{"formula": "amorphous GeSiTe (atomic ratio Ge:Si:Te = 43:19:38)", "xc": "r2SCAN+rVV10", "remark": "a learned potential made the glass", "density [g/cm³]": 4.95}
{"formula": "amorphous Hf21.3Ti12O66.7", "xc": "r2SCAN+rVV10", "remark": "a learned potential made the glass", "density [g/cm³]": 7.602, "Young's modulus [GPa]": 154.776, "mean coordination of the cations": 6.275, "mean bond length [Å]": 2.062, "formation energy [eV/atom]": -3.578}
{"formula": "amorphous Si87B13 oxynitride with 28% N", "xc": "r2SCAN+rVV10", "remark": "a learned potential made the glass", "density [g/cm³]": 2.400, "Young's modulus [GPa]": 98.170, "mean coordination of the cations": 3.858, "mean bond length [Å]": 1.639, "formation energy [eV/atom]": -2.281}
{"formula": "amorphous Hf21.4Si8.5La4.1O66", "xc": "r2SCAN+rVV10", "remark": "a learned potential made the glass", "density [g/cm³]": 7.381, "Young's modulus [GPa]": 112.568, "mean coordination of the cations": 5.921, "mean bond length [Å]": 2.095, "formation energy [eV/atom]": -3.541}
{"formula": "amorphous P12Se88", "xc": "r2SCAN+rVV10", "remark": "a learned potential made the glass", "density [g/cm³]": 4.005, "Young's modulus [GPa]": 12.411, "mean coordination": 2.123, "mean bond length [Å]": 2.330, "formation energy [eV/atom]": 0.070}
{"formula": "amorphous In81Zn19 oxide", "xc": "r2SCAN+rVV10", "remark": "a learned potential made the glass", "density [g/cm³]": 6.74}
{"formula": "amorphous Si21.5Mg14.9Ti1.9O61.7", "xc": "r2SCAN+rVV10", "remark": "a learned potential made the glass", "density [g/cm³]": 2.76}
{"formula": "amorphous La16.6Ti10.1Ge9.4O63.9", "xc": "r2SCAN+rVV10", "remark": "a learned potential made the glass", "density [g/cm³]": 5.246, "Young's modulus [GPa]": 84.716, "mean coordination of the cations": 5.967, "mean bond length [Å]": 2.224, "formation energy [eV/atom]": -3.146}